DFT results

HSEsol run on AgLi2IrH6 (space group P-3m1) finished: theoretical VBM–CBM gap = 2.93 eV
HSE06 run on diindium selenide (space group No. 42) finished: theoretical VBM–CBM gap = 0.00 eV
LDA run on GaAuBrI3 (space group No. 1) finished: theoretical VBM–CBM gap = 1.79 eV
HSE06+D3(BJ) run on C13H9NSe (space group No. 19), at 1 GPa finished: theoretical VBM–CBM gap = 3.15 eV
PBEsol run on Na2BrI (space group P4/mmm) finished: theoretical VBM–CBM gap = 3.75 eV
HSE06 run on Ba2Pt3AuSn4 (space group P-4m2) finished: theoretical VBM–CBM gap = 0.00 eV
mBEEF run on RuTiSi (space group No. 62), -1.5% biaxial strain in the (001) plane finished: theoretical VBM–CBM gap = 0.00 eV
mBJ run on corundum-type Ta2Mg4O9 finished: theoretical VBM–CBM gap = 5.86 eV
LDA run on ZrCd6O8 (space group No. 225), at 2 GPa (remark: doubtful: the gap is so narrow that the bands may be crossed or inverted) finished: theoretical VBM–CBM gap = 0.14 eV
TASK run on SnRe2S6 (space group No. 156) finished: theoretical VBM–CBM gap = 0.00 eV
HSE06 run on Zn3Hg4MgS8 (space group No. 156) finished: theoretical VBM–CBM gap = 1.49 eV
HSE06 run on GaAl3P2Sb2 (space group Cm), +1% biaxial strain in the (001) plane finished: theoretical VBM–CBM gap = 0.94 eV